Computed values

[PBEsol ΔSCF on r²SCAN+rVV10 geometries] pristine Cu2O (111) facet, surface Cu atom (bonded to O; 2.8 Å below the adsorbate-free surface's top heavy atom; one of 4 alike) beside reacted AlMe2Cl (split into CH3AlCl (on Cu and O) and CH3O (with O from the slab, with no bond to the surface)), at a coverage of 0.81/nm² (remark: its lab check passed, but had no case like this; another termination may be more stable; the surface is metastable, as it has a lower form; its calibration, in a metal, may not carry over; other products may be lower; less sure for a transition metal in a compound): core-level Cu 2p3/2 binding energy (from the vacuum level of the adsorbate-free surface, calibrated to one measured line) = 937.54 eV
[RPBE ΔSCF on r²SCAN+rVV10 geometries] pristine Cu(111), surface Cu atom (bonded to H and 9 Cu; level with the adsorbate-free surface's top heavy atom; one of 2 alike) beside the adsorbed product of the step AlHMe2 → AlMe2* + H*, at a coverage of 1.14/nm² (remark: its lab check passed, but had no case like this; the product may have lower forms): core-level Cu 2p3/2 binding energy (from the Fermi level, calibrated to one measured line) = 932.70 eV, core-level Cu 2p3/2 binding-energy shift (relative to the substrate's own line) = -0.11 eV